Computed values

compound  symmetry  method  result
rhombohedral Ca2O6PaY  R3  hybrid DFT (HSE06)  theoretical E_g^dir 5.50 eV; theoretical E_g^SOC 5.21 eV; theoretical minimum vertical band gap in the presence of SOC 5.28 eV
tetragonal Ba2CaIn3Pd4  P-4m2  DFT (r2SCAN)  ε″ (interband, 3 eV) 7.8; ε″ (interband, 5 eV) 3.8